Computed values

Formula & Space group & Case & Theory & Remark & Result \\
\hline
near-interface arsenic vacancy in the HfO2/Ga-terminated GaAs(001) stack & - & 1.8 Å into the GaAs from interface 1, the upper cation-terminated (001) face of GaAs against HfO2, at a site bonded to 4 Ga & HSE06 & one site in one model; the defect moves or rebonds away from this site & net spin moment (charge state -4) 1 μB; shortest distance across the vacancy, Ga-Ga (charge state -4) 2.46 Å; largest Hirshfeld spin of one atom, on Ga (charge state -4) 0.24 μB \\
clean Pd(111) & - & surface Pd atom (bonded to 9 Pd, and to N and Si of the adsorbate; 0.1 Å above the adsorbate-free surface's top heavy atom) beside reacted SiH(NMe2)3 (split into C6H18N3Si (on Pd) and H (on Pd)), coverage 0.95 per nm² & r²SCAN on r²SCAN+rVV10 geometries & other products may be lower & Bader charge of Pd (ground state) 0.06 e; Bader charge of Pd (with the core hole, counting its charge) 0.22 e \\
Pca2₁ ZrO2 with an uncompensated oxygen-vacancy concentration of 3.12% of the O sublattice & - & clamped to the polar phase's (111) plane at +2% biaxial strain, in its own lowest orientation, Zr32O62 cell & r²SCAN+rVV10 & not checked against measurements & shortest edge of the pseudocubic cell 5.099 Å; middle edge of the pseudocubic cell 5.103 Å; longest edge of the pseudocubic cell 5.314 Å \\
SiO2 & - & recoiling Si atom, α-quartz structure, bonded to 4 O, 180-atom cell at 0 K, kicked along [-0.06 -0.94 1 0.29], 48° from pointing at a bonded neighbour, on a line that passes 1.2 Å from the O atom 1.1 Å ahead & r²SCAN molecular dynamics & - & farthest excursion of the struck atom (after a recoil of 11.9 eV) 0.94 Å; farthest excursion of the struck atom (after a recoil of 17.2 eV) 1.39 Å; farthest excursion of the struck atom (after a recoil of 20.6 eV) 1.87 Å; farthest excursion of the struck atom (after a recoil of 24.8 eV) 3.35 Å; farthest excursion of the struck atom (after a recoil of 29.7 eV) 3.62 Å; farthest excursion of the struck atom (after a recoil of 32.6 eV) 4.10 Å \\
interstitial O2 molecule in amorphous In-Ga-Zn oxide (In:Ga:Zn = 2:1:3) & - & at a site beside a void where it rests at charge 0 as a triplet O2 molecule, with O bonded to Zn at 2.36 Å, Zn at 2.43 Å, and O bonded to Zn at 2.20 Å & r²SCAN & a learned potential made the glass; not checked against measurements, and a related check on crystals missed; one site in one model; includes a lasting rearrangement of the glass & transition level below conduction band (-1/-2) 0.84 eV \\
film of SiO2 on (110) Si0.75Ge0.25 fully strained to Si & - & O atom (bonded to 2 Si at 1.62 to 1.65 Å with an angle of 146°; 3.3 Å from the defect's centre; 0.7 Å into the amorphous SiO2 from the interface) at a Si dangling bond (backed by two Si and one Ge) with added F (charge 0; 0.3 Å into the Si0.75Ge0.25 from the interface) in a stack & HSE06 ΔSCF & atoms' shifts narrowly missed their lab check; one small model of the interface & core-level O 1s binding-energy shift (relative to the mean line inside the amorphous SiO2 without the defect) -1.01 eV \\
Y-doped layered hexagonal AlN (33.3% of cation sites, layers held flat) & - & clamped to the wurtzite phase's (0001) plane at -3% biaxial strain, one quasi-random Al32Y16N48 cell & r²SCAN+rVV10 & - & mean Bader charge of Al 2.46 e; mean Bader charge of Y 1.98 e; mean Bader charge of N -2.30 e \\
amorphous Al2O3 with 7.2 OH per nm² & - & C atom (bonded to 2 H, O and C; one of 3 alike) of intact adsorbed (3-aminopropyl)triethoxysilane, coverage 0.45 per nm² & PBEsol ΔSCF on r²SCAN+rVV10 geometries & not checked against measurements; one small patch, and a learned potential made the glass; the surface is metastable, as it has a lower form & core-level C 1s binding-energy shift (relative to C bonded to 2 H, O and C in gaseous APTES) -0.14 eV \\
an extra Pt atom in amorphous Cu50Zr50 & - & relaxed from the largest voids, mean over sites & r²SCAN & not checked against measurements; a learned potential made the glass & solution energy (against bulk Pt) -1.91 eV \\
titanium disilicide (TiSi2) & Cmcm, orthorhombic & He bound to the Si vacancy, the lowest of the inequivalent Si sites, He next to 6 Ti and 6 Si & r²SCAN & - & Bader charge of He -0.12 e; Bader volume of He 5.4 Å³ \\
the aqueous cleavage of the In-O bond of In(OH)2(H2O)-OZn(OH)(H2O)2 (a cluster model of an oxide of In, Ga, Zn or Sn, such as IGZO or ITO) by F⁻ & - & 3 further explicit waters, etchant at 1 mol/L, a path on which the metal first binds the new group & LC-ωPBE-D3(BJ)/SMD//B3LYP-D4 & this method missed its lab check; includes the metal's uptake of water; the metal may hold too few waters; forms with a further bridge, which can be much lower, were left out & Gibbs energy of the first intermediate relative to the separated reactants (with the bond whole and a new group other than water on the metal, 25 °C) -1.1 kJ/mol; Gibbs energy of the second transition state relative to the separated reactants (2 H transfers, 25 °C) 26.7 kJ/mol; Gibbs energy of the second intermediate relative to the separated reactants (with the bond whole and a new group other than water on the metal, 25 °C) 23.9 kJ/mol; Gibbs energy of the third transition state relative to the separated reactants (In-O breaks, 25 °C) 29.6 kJ/mol \\
Pd-doped (20-21)[1-210] symmetric tilt GB in hcp Ru & - & one solute atom per 0.72 nm² & r²SCAN & only its sign was checked against measurements; the host has moments that may be an artifact & Rice-Wang change in the work of separation per solute atom (negative if embrittling) (solute at its most stable site on either fracture surface) -0.55 eV; change in the work of separation per area (solute at its most stable site on either fracture surface) -0.12 J/m² \\
In2O3 with an amorphous structure & - & H atom (of a hydroxyl; nearest O at 0.971 and 2.35 Å; its O has In at 2.17 Å (which has 6 O), In at 2.21 Å (5 O), In at 2.38 Å (6 O)) at interstitial H (charge +1; as a hydroxyl; nearest metals In at 2.7 Å, In at 2.7 Å, In at 2.7 Å, In at 3.2 Å and In at 3.8 Å) & r²SCAN & such values missed their lab check, which had only other elements; a learned potential made the glass; the structure isn't a minimum in HSE06 & quadrupole coupling C_Q of ²H 0.287 MHz; field-gradient asymmetry η 0.03 \\
(0001) surface of β-Si3N4 covered with NH2 (6.0 nm⁻²) and NH (6.0 nm⁻²) & - & reaction Ga-N-H* + SiH2I2 → Ga-N-SiH2I* + HI (next cycle's ligand exchange; following N-H* + GaMe3 → N-GaMe2* + CH4 and then N-GaMe2* + NH3 → N-GaMe(NH2)* + CH4 and then N-GaMe(NH2)* + NH3 → N-Ga(NH2)2* + CH4; the grafted Ga is bonded to one N and one NH2 of the surface), 1.50 nm² cell & transition-state theory on RPBE//r²SCAN+rVV10 & r2SCAN+rVV10 missed its lab check on barriers; a higher saddle may lie on the way & log10 of the rate of crossing the barrier in s⁻¹ (from the gas at 1 Torr, per free site, 400 °C) -2.7; log10 of the rate constant of crossing the barrier in s⁻¹ (from the adsorbed state, 100 °C) 1.1; log10 of the rate constant of crossing the barrier in s⁻¹ (from the adsorbed state, 200 °C) 3.6; log10 of the rate constant of crossing the barrier in s⁻¹ (from the adsorbed state, 300 °C) 5.2; log10 of the rate constant of crossing the barrier in s⁻¹ (from the adsorbed state, 400 °C) 6.4 \\
gas-phase silyl group transfer between IrCl3 and SiH2Cl2 producing Ir(SiHCl2)Cl2 and HCl & - & - & transition-state theory with Eckart tunneling on ωB97M-V//ωB97X-D3(BJ) & not checked against measurements; overstated, as the saddle lies below the reactants; strong spin-orbit coupling is left out & log10 of the reaction probability per collision (100 °C, high-pressure limit) 0.0; log10 of the reaction probability per collision (200 °C, high-pressure limit) -0.3; log10 of the reaction probability per collision (300 °C, high-pressure limit) -1.0; log10 of the reaction probability per collision (400 °C, high-pressure limit) -1.5 \\
C-type yttrium oxide & - & Ni atom occupying an Y lattice site, on the Y site with 6 O neighbours at a mean 2.28 Å, net spin 1 μB at charge +2 and 0 μB at charge +1, in a metastable form at charge +2 & HISS & the same atoms are lower as another defect; the carrier changes its orbital on the way; the host also self-traps holes; such barriers missed their lab check, and real ones can be far lower & Marcus capture barrier (hole capture at charge +1) 0.04 eV \\